Computed values

Sn substituting for Ge in α-GeTe in R3m (1 in 27) was studied in r²SCAN+SOC (remark: doubtful: it includes the strain energy of another functional's geometry), where its ΔE_sub equals -0.34 eV.

A neutral native oxygen interstitial (O_i) in K2Pb2O3 in I213, #199 (pure-element reservoirs, 28-atom supercell) was studied in GGA-PBEsol, where its E_form equals -0.23 eV.

Zr3FeAl3Si2 in P-62m, #189 was studied in r²SCAN, where its formation energy from the elements equals -0.64 eV/atom.

Gallium at the germanium position (GaGe) (8-fold site) in PdNiGe2 in P21/m, #11 (25% Ga doping) was studied in r²SCAN, where its a-axis lattice constant equals 5.626 angstrom, its lattice constant b equals 3.390 angstrom, its unit-cell edge length c equals 6.136 angstrom, its average nearest-neighbor distance at the 8-coordinate dopant site equals 2.586 angstrom and its volumetric strain based on volume per atom equals -0.811 %.